DFT results

## SrThAsP in R3m, temperature: 300, grain: 50, mass of: P, mass: 74.9
Boltzmann equation in r²SCAN+rVV10, with P's mass set to 74.9 results
relative coherence contribution to the lattice thermal conductivity at 300 K (BTE, r2SCAN, one element's mass changed): 0.56 %
four-phonon contribution to the total scattering rate of heat-carrying phonons at 300 K with one element's mass modified (BTE, r2SCAN): 8.9 %
phonon mean free path at 50% cumulative lattice thermal conductivity at 300 K (BTE, r2SCAN, one element's mass changed): 37.7 nm
a-axis lattice thermal conductivity κ_lat at 300 K with mass substitution on one element (r2SCAN, phonon BTE): 9.91 W/m·K
b-axis lattice thermal conductivity at 300 K (BTE, r2SCAN) with the atomic mass of one element changed: 9.91 W/m·K
c-axis lattice thermal conductivity at 300 K from the Boltzmann transport equation in r2SCAN with the atomic mass of one element altered: 6.00 W/m·K

## CuAu-I ordered InGaAs2 in P-4m2, temperature: 300, mass of: Ga, mass: 114.8
Boltzmann equation in r²SCAN+rVV10, with Ga's mass set to 114.8 results
relative coherence contribution to the lattice thermal conductivity at 300 K (BTE, r2SCAN, one element's mass changed): 0.00 %
four-phonon contribution to the total scattering rate of heat-carrying phonons at 300 K with one element's mass modified (BTE, r2SCAN): 16.0 %
phonon mean free path at 50% cumulative lattice thermal conductivity at 300 K (BTE, r2SCAN, one element's mass changed): 388.9 nm
a-axis lattice thermal conductivity κ_lat at 300 K with mass substitution on one element (r2SCAN, phonon BTE): 25.77 W/m·K
b-axis lattice thermal conductivity at 300 K (BTE, r2SCAN) with the atomic mass of one element changed: 25.77 W/m·K
c-axis lattice thermal conductivity at 300 K from the Boltzmann transport equation in r2SCAN with the atomic mass of one element altered: 24.27 W/m·K